Computed values

Formula, Space group, Theory, ΔE_f [eV/atom]
ZrIrSb, P-62m, DFT-r2SCAN, -0.75